Computed values

Gd2RuO6 (C2/c, monoclinic); DFT-r2SCAN; average volume per atom 13.1 Å^3/atom
Wadsley–Roth Nb9O21(PO4) (I-4, tetragonal), (100) surface plane, terminated by a half-occupied layer of O, with NbO2 beneath; DFT-r2SCAN; computed surface gap 2.70 eV
ZrC0.733N0.267 (Fm-3m, cubic), random solid solution; DFT-r2SCAN; average volume per atom 12.8 Å^3/atom
Ba4YPt3O12 (C2/m, monoclinic), (100) surface plane, Ba-terminated, with O beneath; DFT-r2SCAN; work function φ 3.43 eV